First-principles data

1. Pd3Ni3Ge2Si (P-62m), (10-10) surface, 5.4 Å film: r2SCAN+rVV10 electronic DOS in a window of about ±0.2 eV centered on the Fermi energy 0.478 states/eV per atom
2. MgPd₈ (I4/mmm, No. 139), (1 0 0) surface plane, 8.2 Å thick film: HSE06 calculated Eg 0.00 eV
3. iron monosilicide (Pm-3m, No. 221): optB88-vdW electronic DOS in a window of about ±0.4 eV centered on the Fermi energy 0.503 states/eV per atom
4. Ti₄C₂PSe (P-6m2, No. 187): HSE06 calculated Eg 0.00 eV
5. Ag₂CuInS₄ (I-4, No. 82): PET-OMAD-S (machine-learned potential) bulk elastic modulus 72 GPa
6. Ca₃Mg₃In₂ (P-62m, No. 189), (10-10) surface plane, 13.9 Å thick film: r2SCAN surface energy per unit area 0.86 J m-2
7. In₂Ga₂TeS₃ (Fmm2, No. 42): PBEsol volume 24.1 Å3/atom
8. rhombohedral lanthanum chromite, substitutional barium impurity at the lanthanum site, sublattice concentration 1/8: r2SCAN length of lattice vector a 5.524 angstrom, c-axis lattice parameter 13.34 angstrom, mean dopant-site bond length (CN = 9) 2.765 angstrom, relative change in mean atomic volume 0.108 %